First-principles data

Q: What does DFT-r2SCAN give for tetragonal Ru2Al3 [I4/mmm] (Os2Al3-type, uniaxial tension along [001], other stress components relaxed)?
A: The transverse strain along [100] at 15% tensile strain is -3.2 %, the transverse strain along [100] at 16.2% tensile strain is -3.2 %, the transverse strain along [100] at 17.5% tensile strain is -3.4 % and the transverse strain along [100] at 20% tensile strain is -3.4 %.

Task: estimate the DFT-r2SCAN result for cubic titanium nitride [Fm-3m] (stretched along [100] with all other stress components relaxed to a constant 4 GPa hydrostatic pressure, stress and strain in excess of their hydrostatic values).
Answer: transverse strain along [010] at 1% tensile strain -0.2 %, transverse strain along [010] at 2.5% tensile strain -0.4 %, transverse strain along [010] at 5% tensile strain -0.8 % and transverse strain along [010] at 7.5% tensile strain -1.1 %

Task: estimate the DFT-r2SCAN result for trigonal silica [P3_121] (α-quartz structure, uniaxial tension along [0001], all other stress components relaxed).
Answer: transverse strain along [2-1-10] at 42.5% tensile strain -10.6 % and transverse strain along [2-1-10] at 45% tensile strain -11.0 %

Task: estimate the DFT-r2SCAN result for cubic molybdenum [Im-3m] (tensile loading in the [111] direction, uniaxial stress state) (remark: past the first instability in r2SCAN).
Answer: transverse strain perpendicular to the loading direction and to [1-10] at 22.5% tensile strain -5.9 %, transverse strain perpendicular to the loading direction and to [1-10] at 25% tensile strain -6.6 % and transverse strain perpendicular to the loading direction and to [1-10] at 27.5% tensile strain -7.2 %